{"formula": "Y adatom on Rh(110)", "xc": "RPBE", "remark": "the same calculation in r2SCAN+rVV10 missed its lab check on barriers", "adatom migration barrier for hopping in the most favourable direction [eV]": 0.088, "second-lowest directional hopping barrier for surface diffusion [eV]": 1.112, "energy barrier for the exchange mechanism with a surface atom [eV]": 0.536}
{"formula": "m-HfO2", "case": "Si_Hf–La_Hf pair, charge state -1", "xc": "DFT-r2SCAN", "remark": "such values missed their lab check", "initial-state O 1s core-level binding energy shift relative to the pristine crystal for an atom 3.0 Å from the defect center (higher value of 2 inequivalent site types at that distance) [eV]": 0.31, "initial-state O 1s core-level shift ΔE_B with respect to the perfect crystal for the atom at 3.1 Å from the defect centre [eV]": -0.44, "initial-state O 1s core-level binding-energy shift relative to the perfect crystal (single atom 3.6 Å from the defect center, lower value of the 2 inequivalent sites at that distance) [eV]": -0.32, "initial-state O 1s core-level binding energy shift relative to the pristine crystal for an atom 3.6 Å from the defect center (higher value of 2 inequivalent site types at that distance) [eV]": 0.12, "initial-state O 1s core-level shift ΔE_B with respect to the perfect crystal for the atom at 3.7 Å from the defect centre [eV]": -1.14, "initial-state O 1s core-level shift ΔE_B with respect to the perfect crystal for the atom at 3.9 Å from the defect centre [eV]": -0.42}
{"formula": "bare monoclinic ZrO2(001)", "case": "ordered monolayer of the amine C12H27N (R-NH2 → RNH2*, R = dodecyl), 3.73 molecules per nm², 1 per cell", "xc": "BEEF-vdW on rev-vdW-DF2 geometries", "remark": "this kind of calculation missed its lab check; such changes were mostly too negative; the surface may rebuild to a lower form", "ΔWF upon coating (vacuum-level offset, band bending not included) [eV]": -2.31}
{"formula": "amorphous In-Ga-Zn-O (In:Ga:Zn = 10:1:1)", "case": "O atom (bonded to 4 In; 3.16 Å from the defect) at two interstitial H from a split H2 (charge 0; as one H on metal and a hydroxyl; the metals nearest to either H are In at 1.9 Å, In at 2.0 Å, In at 2.5 Å, In at 2.6 Å and In at 2.7 Å)", "xc": "HSE06 on r²SCAN geometries", "remark": "such values missed their lab check; a learned potential made the glass", "¹⁷O NMR quadrupolar coupling parameter C_Q [MHz]": 2.56}
{"formula": "α-cristobalite SiO2(101) with 4.9 single silanols per nm²", "case": "band of the O-H stretch of hydrogen-bonded OH bonded to Si (the 2nd highest in wavenumber of 3 such; one mode per cell) at the reacting site after the step O-H* + Si(nPr)(OMe)3 → O-Si(OMe)3* + C3H8, 1.6 nm² cell", "xc": "rev-vdW-DF2", "remark": "the product may have lower forms", "average length of the bonds undergoing the stretching vibration [Å]": 0.984}
{"formula": "amorphous In-Ga-Zn-O (In:Ga:Zn = 1:4:1)", "case": "O atom (bonded to 2 In and 2 Ga at 1.92 to 2.28 Å), undefected host, quenched structure no. 8", "xc": "LAK on r²SCAN geometries", "remark": "such values missed their lab check; a learned potential made the glass", "¹⁷O NMR quadrupolar coupling parameter C_Q [MHz]": -1.43}
{"formula": "hydrogen atom on iridium (211) at a MeCp precoverage of 2.2 per nm²", "case": "1.82 nm² of surface per periodic cell", "xc": "rev-vdW-DF2", "remark": "this method missed its lab check on clean surfaces", "E_f [reference species: H2(g)] [eV]": -0.57}
{"formula": "N replacing O near the interface of an amorphous HfO2 layer on amorphous SiO2", "case": "1.3 Å into the amorphous HfO2 from interface 1, at a site bonded to 3 Hf, Fermi level at the VBM of amorphous HfO2, against N2 molecules and O2 molecules", "xc": "HISS", "remark": "one site in one model; includes a wider rearrangement of the stack; not converged with the cell's size; not checked against measurements", "E^f (q = +1) [eV]": 3.08}
{"formula": "monoclinic As2Se3", "sg": "P21/c", "case": "Hf on As's site, on the 4e site with 3 Se neighbours at a mean 2.42 Å", "xc": "DD-RSH-CAM", "remark": "spin-orbit coupling matters here, and is left out; less sure for a partly filled d or f shell; a charge may not be stable; this method missed its lab check", "(1-/2-) double acceptor level below the conduction band [eV]": 0.27}
{"formula": "Si-I", "case": "Mn_i–Ga_Si pair, charge 0, spin 2, about Cs symmetry, nucleus: Si with 4 Si at 2.33 to 2.36 Å, 4.82 Å from the atom with the most spin, mean of 2 alike", "xc": "DFT-HSE06", "remark": "the isotropic part lacks core polarization", "A_iso(²⁹Si) [MHz]": -4.74, "b(²⁹Si) (A∥ = a + 2b) [MHz]": -0.83}
{"formula": "I-terminated Ge(100)-(2×1) (one I per dimer atom)", "case": "etch step (*Ge)2(*GeI)GeI + HI(g) → (*Ge)(*GeI)GeI2 + *GeH (HI breaking the Ge-Ge back bond), computational cell spanning 1.28 nm² in the surface plane", "xc": "HSE06-D3(BJ)//r²SCAN+rVV10", "remark": "not checked against measurements", "pre-reaction adsorption energy (negative = favorable) [eV]": -0.30, "product energy minus the sum of the isolated reactant energies [eV]": 0.86, "reaction energy at the most favourable site found (product relative to separated reactants) [eV]": 0.69}
{"formula": "NiSi", "sg": "Pnma", "case": "Sc on Si's site", "xc": "PBEsol on r²SCAN geometries", "remark": "not checked against measurements", "defect formation energy of dissolved Sc, chemical potentials fixed by bulk Sc and bulk Si [eV]": 0.36}
{"formula": "Ru(CH3NC(CH3)NCH2)(Me-amd) adsorbed on Ru(10-15)", "case": "Me-amd: N,N'-dimethylacetamidinate", "xc": "rev-vdW-DF2", "remark": "this method missed its lab check", "formation energy ΔE_f with respect to solid ruthenium and gaseous CH4, NH3 and H2 [eV]": 5.29}
{"formula": "4H-SiC", "sg": "P63mc", "case": "As on Si's site next to Sc on Si's site, 4H polytype, charge +1, spin 1/2, on the hexagonal site of Si and the quasi-cubic site of Si, about Cs symmetry", "xc": "DD-PBE0 on HSE06 geometries", "total spin population on the As atoms [electrons]": 0.00, "total spin population on the C atoms [electrons]": 0.86, "total spin population on the Sc atoms [electrons]": 0.10, "total spin population on the Si atoms [electrons]": 0.04}
{"formula": "step CH2C(CH)N* → CH2CN* + CH* on the (001) surface of η2-CuAl (b < c < a) with Al/Cu termination", "xc": "harmonic transition-state theory on rev-vdW-DF2", "remark": "this method missed its lab check on barriers", "log10 of the reverse rate constant in s⁻¹ at 300 °C, per site at unit coverages": -0.2}
{"formula": "low-density a-InGaZnO4 model with ρ = 5.24 g·cm⁻³", "case": "Zn atom (bonded to 4 O; 3.84 Å from the defect) at an O vacancy (charge +2; the missing O was bonded to 1 In, 1 Ga and 1 Zn; nearest metals Ga at 2.4 Å, In at 2.5 Å, Zn at 2.6 Å, Ga at 2.8 Å and Zn at 3.3 Å)", "xc": "DFT-r2SCAN", "remark": "not checked against measurements; a learned potential made the glass; without the cell's charged background, about 0.2 eV higher per unit of positive charge; with the core hole its sign may differ", "initial-state ΔBE(Zn 1s) vs. the Zn mean in the defect-free film [eV]": 0.37, "Zn 1s binding energy shift without final-state effects, relative to the same atom in the absence of the defect [eV]": 0.15}
{"formula": "antipolar orthorhombic (Pbca) Hf0.5Zr0.5O2 with Sc on 6.25% of the cation sites and H on 3.12% of the anion sites", "case": "stress-free, one quasi-random Hf15Zr15Sc2O62H2 cell", "xc": "HSE06 on r²SCAN+rVV10 geometries", "remark": "not checked against measurements", "highest occupied level relative to that of the polar Pca2_1 phase, aligned at the anions [eV]": -0.07, "CBM relative to the polar Pca21 phase's CBM, anion-aligned [eV]": -0.15}
{"formula": "amorphous-phase In2O3", "case": "O atom (neighbours In at 2.08 Å (which has 5 O), In at 2.16 Å (6 O), In at 2.20 Å (4 O), In at 2.24 Å (5 O); 2.52 Å from the defect) at interstitial H (charge -1; as H on metal; nearest metals In at 1.9 Å, In at 2.0 Å, In at 2.9 Å, In at 3.3 Å and In at 3.4 Å)", "xc": "DFT-r2SCAN", "remark": "such values missed their lab check; a learned potential made the glass; the structure isn't a minimum in HSE06; usually not the lowest form at this charge", "¹⁷O NMR quadrupolar coupling parameter C_Q [MHz]": 1.54, "quadrupole asymmetry parameter η": 0.54}
{"formula": "F at the Σ9 (114)[1-10] symmetric tilt grain boundary in fcc Cu", "case": "0.92 solute atoms per nm²", "xc": "RPBE", "remark": "the same calculation in r2SCAN missed its lab check; a lower structure may exist", "segregation energy at the most favorable segregation site, referenced to the lowest-energy bulk Cu site (negative means segregation is favorable) [eV]": -0.40}
{"formula": "Br-doped ZnTe (F-43m, 5.6×10²⁰ cm⁻³, 3.12% of Te sites substituted)", "case": "neutral dopants in a periodic supercell, lattice constants fixed at the undoped r2SCAN+rVV10 values, without SOC", "xc": "HSE06 on r²SCAN geometries", "remark": "not checked against measurements", "number of conduction-band electrons per donor": 1, "calculated forbidden energy gap of the dopant-free host [eV]": 2.286}
{"formula": "wurtzite GaN", "sg": "P63mc", "case": "Al on Ga's site next to Zn on Ga's site, charge 0, spin 1/2, about C1 symmetry, nucleus: N with 3 Ga at 1.95 Å and 1 Zn at 2.24 Å, with the most spin", "xc": "r²SCAN on HSE06 geometries", "e²Qq/h (¹⁴N) [MHz]": 2.10, "integrated spin magnetization in the atom's Voronoi volume [electrons]": 0.389}
{"formula": "fluorinated α-Al2O3(1-102) (8.2 terminal + 8.2 bridging F nm⁻²)", "case": "recoil ejection of AlF3 from the surface, E_kick = 9.952 eV away from the surface along its normal, on AlF3 as a whole incl. bridging ligands, single run, 3 Al-O and 4 F-Al anchoring bonds, Al 1.57 Å below the topmost atom, 1.22 nm² cell, 0 K", "xc": "r²SCAN molecular dynamics", "remark": "may be off, as the trajectory didn't conserve energy well", "Δz(AlF3, t = 12.6 fs) [Å]": 0.57, "Δz(AlF3, t = 24.73 fs) [Å]": 1.03, "Δz(AlF3, t = 42.53 fs) [Å]": 1.55, "Δz(AlF3, t = 62.77 fs) [Å]": 2.02, "Δz(AlF3, t = 89.35 fs) [Å]": 2.52, "Δz(AlF3, t = 121.43 fs) [Å]": 3.01}
{"formula": "shorted metal/ferroelectric/metal capacitor with P4mm PbTiO3 (001) on SrO-ended SrRuO3(001) (bottom) and under SrO-ended SrMoO3(001) (top)", "case": "17 cation planes thick, ending in TiO2, cubic perovskite SrRuO3 and cubic perovskite SrMoO3 strained to fit the film, abrupt single-domain model, polarized away from the top interface, reached by spontaneous reversal from the opposite polarity", "xc": "r²SCAN+rVV10", "remark": "not checked against measurements; carriers spilled into the film in r2SCAN+rVV10, so barriers and fields reflect a pinned band edge, not the interface", "electric field across the film thickness (negative when opposing the polarisation) [MV/cm]": -3.4}
{"formula": "transition state of the gas-phase ligand exchange Ru(C2H5)Cp(CO)2 + SiH(CH3)3 → RuHCp(CO)2 + Si(CH2CH3)(CH3)3", "case": "on the singlet surface", "xc": "ωB97X-D3(BJ)", "imaginary frequency magnitude [cm⁻¹]": 106, "internuclear distance R(Ru–Si) of the additional bond between the two reactant fragments [Å]": 2.59, "Mayer bond order (MBO) of the additional Ru–Si bond linking the reactants": 0.39, "overall charge on the first reactant's atoms by Hirshfeld (stockholder) partitioning [e]": -0.05}